Calculated properties

According to BEEF-vdW, Br substituting for S (next to 3 Hf and 3 Zr) in HfZr3C2S2 (P3m1) (1 in 8) has a substitution energy of 2.28 eV.
According to PET-OMAD-S (machine-learned potential), Ti-site Pb (site 1 of 7) in Ti<sub>7</sub>WC<sub>6</sub>N<sub>2</sub> (Pm) (sublattice concentration 1/14) has a substitution energy of 9.24 eV.
At the PBEsol level, As substituting for Ge (next to 1 Ge, 1 Si and 2 Sn) in Sn3Ge3Si4 (Cm) (1 in 9) shows a substitution energy of 0.38 eV.
At the r2SCAN+SOC level, Se substituting for S (site 1 of 3) in Y3CuSiS7 (P63) (1 in 28) (remark: doubtful: it includes the strain energy of another functional's geometry) shows a substitution energy of 0.51 eV.
According to SevenNet-0 (machine-learned potential), Ti substituting for Sc in ScRh3C (Pm-3m) (1 in 8) has a substitution energy of 1.22 eV.
According to r2SCAN+SOC, Ag-site Au (site 1 of 2) in TiAg<sub>3</sub>Zn<sub>12</sub> (P4/mmm) (sublattice concentration 1/6) (remark: doubtful: it includes the strain energy of another functional's geometry) has a substitution energy of -0.50 eV.
According to r2SCAN+SOC, In-site Sc in CsCl-type PdIn (sublattice concentration 1/16) has a substitution energy of -1.26 eV.
According to LDA, Sc-site Bi in rock salt ScSe (Fm-3m) (sublattice concentration 1/16) (remark: doubtful: it includes the strain energy of another functional's geometry) has a substitution energy of 5.80 eV.